First-principles data

Crystal; System; Functional; Remark; Energy to desorb the etch product [eV]
fluorinated (10-10)-oriented wurtzite ZnO, fluorine areal density 11.9×10¹⁴ cm⁻²; reaction Zn(py)* + 2 F* → Zn vacancy + ZnF2(py)(g) (py = pyridine) at a top Zn atom (originally bonded to 4 F and 1 O), 1.34 nm² supercell; r2SCAN+rVV10; "not checked against measurements; a state may be metastable; the surface is metastable, as it has a lower form"; 2.94
Y₂O₃(111) (bixbyite, Ia-3, fluorinated surface, 3.1 F/nm²); reaction YCl* + 2 F* → Y vacancy + YF2Cl(g) at a top Y atom (originally bonded to 3 O and 3 F), 1.94 nm² supercell; RPBE//r2SCAN+rVV10; not checked against measurements; 5.97
(10-14) MgCl₂ surface; reaction Mg(NH2)2* → Mg vacancy + Mg(NH2)2(g) at a top Mg atom (originally bonded to 5 Cl), 1.56 nm² supercell; rev-vdW-DF2//r2SCAN+rVV10; not checked against measurements; 4.06
NiCl₂(10-14) carrying one additional NiCl₂ formula unit; reaction Ni(py)* + 2 Cl* → NiCl2(py)(g) (py = pyridine) at the added Ni atom (originally bonded to 4 Cl), 1.44 nm² supercell; HSE06-D3(BJ)//r2SCAN+rVV10; not checked against measurements; 2.06